Simulation summary

1. Co5 Mg1 Zn7 (space group Imm2): r2SCAN E_form -0.04 eV/atom